We ran DFT (LDA) on HgZnSSe (space group P3m1) ((0001)-plane biaxial strain: -0.8%) and found that its energy relative to the unstrained cell is 0.992 meV/atom and its mean in-plane stress, positive in tension is -0.860 GPa.
When Se (space group P3121) (-2.25% biaxial strain in the (0001) plane) is calculated with r2SCAN+D3(BJ) (remark: doubtful: it relaxed to a cell whose proportions differ from the given one's by over 8%), the energy relative to the unstrained cell is 2.238 meV/atom and the mean in-plane stress, positive in tension is -0.510 GPa.